First-principles data

| crystal | space group | system | method | remark | compression modulus [GPa] | experimental value |
|---|---|---|---|---|---|---|
| Na2HgSiSe3Te | Cm | - | PET-MAD-S 1.6 (machine-learned potential) | - | 26 | - |
| Rb2CaMgAs2 | P-4m2 | - | DFT-HSE06 | - | 25 | - |
| CrCo4Ga3 | P4/mmm | - | PET-OMat-S (machine-learned potential) | - | 177 | - |
| PbMgSn2Se4 | Cmmm | - | MACE-MPA-0 (machine-learned potential) | - | 49 | - |
| NaLi2InF6 | R3 | - | SevenNet-0 (machine-learned potential) | - | 40 | - |
| Zr3Ga | Pm-3m | - | DFT-PBEsol | - | 109 | - |
| HgTe | F-43m | - | r2SCAN+D3(BJ) | - | 42 | bulk modulus 44 GPa (cubic ZnS type, mean cation polyhedral modulus, equals crystal's by symmetry) |
| SmMnGa | P4/nmm | - | MACE-MPA-0 (machine-learned potential) | - | 50 | - |
| MgCdSe2 | P-3m1 | - | DFT-PBEsol | - | 67 | - |
| Pb2CdSn3S6 | C2/m | - | PET-OMAD-S (machine-learned potential) | - | 49 | - |
| YNi3B2 | P6/mmm | - | DFT-PBEsol | - | 204 | - |
| Ac2CrAlO6 | P4/mmm | - | DFT-PBEsol | not the ground state | 199 | - |
| ZnGaSnAs3 | Imm2 | - | PET-OMAD-S (machine-learned potential) | - | 59 | - |
| ZrCoNiCu | Pmmm | in the TiCoNiCu lattice | DFT-r2SCAN | - | 289 | - |
| Cd2Zn2SSe3 | R3m | - | PET-OMAD-S (machine-learned potential) | - | 57 | - |
| LaRhPdSbAs | P4/nmm | - | PET-OMat-S (machine-learned potential) | - | 109 | - |